First-principles data

Compound  Space group  Method  Electronic DOS in a window of about ±0.2 eV centered on the Fermi energy [states/eV per atom]
Sc6HgAlC2  P4/mmm  PBEsol  0.736